[DFT-r2SCAN] monoclinic GeRh5 (C2/m), external pressure of 9 GPa: first-shell Ge bond distance (max.) = 2.679 Å, change in cell volume = -3.182 %
[DFT-r2SCAN] orthorhombic Ge2PbSi5 (Pmm2), external pressure of 6 GPa: first-shell Ge bond distance (max.) = 2.372 Å, change in cell volume = -6.536 %
[DFT-r2SCAN] post-perovskite magnesium metagermanate, biaxially strained by -0.5% in the (001) plane: first-shell Ge bond distance (max.) = 1.905 Å, out-of-plane strain ε⊥ for the (001) orientation = 0.215 %
[DFT-r2SCAN] orthorhombic C4Ge2Pb3Sn3 (Pmm2), -3% [100] uniaxial strain: first-shell Ge bond distance (max.) = 2.695 Å, average transverse strain = 0.744 %